compound, system, method, remark, "energy of adsorption, negative when adsorption is favorable [eV]"
CF₄ on α-cristobalite SiO₂(101) with 4.9 F/nm², "intact molecule, surface coverage 0.61 nm^-2", ωB97M-V//r2SCAN+rVV10, not checked against measurements, -0.22